Simulation summary

Task: estimate the rMS-RPBEl result for Ti$_2$Si$_5$C$_5$Sn$_2$ [R3m].
Answer: magnetization M 0.04 Bohr magnetons per atom

Q: What does PBEsol+SOC give for CsUTiTe$_5$ [Pmma]?
A: The magnetization M is 0.19 Bohr magnetons per atom.

Q: What does GGA-PBEsol give for Sr$_2$MnO$_3$ [C2/c] (biaxial ε$_∥$ = +2%, (001) plane) (remark: not the ground state)?
A: The magnetization M is 0.83 Bohr magnetons per atom.

Q: What does r2SCAN+D3(BJ) give for VPt$_3$Se$_6$Te$_2$ [P3m1] (uniaxial [11$\bar{2}$0] strain of -2%)?
A: The magnetization M is 0.13 Bohr magnetons per atom.

Q: What does mBEEF give for PuCo$_2$ [Fd$\bar{3}$m] (remark: doubtful)?
A: The magnetization M is 1.02 Bohr magnetons per atom.

Q: What does GGA-PBEsol give for TaMnIr$_2$ [Pmmm] (biaxial ε$_∥$ = -0.75%, (001) plane) (remark: not the ground state)?
A: The magnetization M is 0.00 Bohr magnetons per atom.

Q: What does SOGGA give for Hf5Mn4Cu [P4/mmm]?
A: The magnetization M is 0.00 Bohr magnetons per atom.

Task: estimate the r²SCAN result for Ru$_2$MoAl$_7$Co [Cm].
Answer: magnetization M 0.16 Bohr magnetons per atom

Q: What does r²SCAN give for Eu2Co3RuSi4 [C222]?
A: The magnetization M is 1.37 Bohr magnetons per atom.

Task: estimate the GGA-PBEsol result for MoAgCl$_6$ [R$\bar{3}$] (uniaxial [1$\bar{1}$00] strain of +1%).
Answer: magnetization M 0.12 Bohr magnetons per atom

Q: What does r²SCAN give for Fe$_2$Ru$_9$Cu [P4/mmm] (remark: doubtful)?
A: The magnetization M is 0.04 Bohr magnetons per atom.

Task: estimate the GGA-PBEsol result for RbV$_2$S$_2$O [P4/mmm].
Answer: magnetization M 0.00 Bohr magnetons per atom

Q: What does MVS give for ordered MnCo$_2$Si$_{0.5}$Ge$_{0.5}$ [P4/mmm]?
A: The magnetization M is 1.28 Bohr magnetons per atom.

Q: What does r2SCAN+rVV10 give for CoAuAgIn [I$\bar{4}$m2] (pressurized to 6 GPa) (remark: doubtful)?
A: The magnetization M is 0.00 Bohr magnetons per atom.

Q: What does HSEsol give for MgPt$_2$Ni [P4/mmm] (ferromagnetic)?
A: The magnetization M is 0.37 Bohr magnetons per atom.

Q: What does TM give for Fe$_2$ZnSi [P4/mmm] (uniaxial [001] strain of +3%)?
A: The magnetization M is 0.34 Bohr magnetons per atom.

Task: estimate the GGA-PBEsol result for Fe$_3$Si$_2$ [R$\bar{3}$m].
Answer: magnetization M 0.92 Bohr magnetons per atom

Task: estimate the WC result for NbCoNiAl [F$\bar{4}$3m] (remark: doubtful).
Answer: magnetization M 0.16 Bohr magnetons per atom

Q: What does GGA-PBEsol give for RuNi$_2$AgCu$_4$ [R$\bar{3}$m]?
A: The magnetization M is 0.18 Bohr magnetons per atom.

Q: What does LDA give for CrCo$_2$PdN [P4/mmm]?
A: The magnetization M is 0.55 Bohr magnetons per atom.

Task: estimate the AM05 result for CoMnVS$_4$ [Cm] (parallel spins).
Answer: magnetization M 0.16 Bohr magnetons per atom

Task: estimate the GGA-PBEsol result for MnRh$_5$Cu$_2$ [I4/mmm] (biaxial ε$_∥$ = -0.8%, (100) plane).
Answer: magnetization M 0.22 Bohr magnetons per atom

Q: What does LDA (VWN) give for Fe$_2$Pd$_3$Ni$_3$ [Pm]?
A: The magnetization M is 1.03 Bohr magnetons per atom.

Task: estimate the GGA-PBEsol result for USn$_3$ [P4/mmm].
Answer: magnetization M 0.00 Bohr magnetons per atom